DFT results

an O vacancy in a stack of monoclinic HfO2(001) between TiN(111) electrodes, 7.3 Å from the electrode's outer plane at interface 2, in the monoclinic HfO2, at a site bonded to 3 Hf, 6.3×10¹³ per cm²; LAK (remark: one site in one model); charge state at the electrode's Fermi level 0.00 e; number of Bader electrons that the electrode gains from the defect 0.03
Mg-substituted Al site in an a-Al2O3 stack with Mo(110) electrodes on both sides and 6.2 more O per square nanometre, in the a-Al2O3 dielectric, 9.4 Å from the terminating plane of the electrode at interface 2, first shell of 4 O, density per area 8.9×10¹³ cm⁻²; LAK (remark: one site in one model); charge state at the electrode's Fermi level -1 e; number of Bader electrons that the electrode gains from the defect -0.46; Bader charge of the Mg atom 1.74 e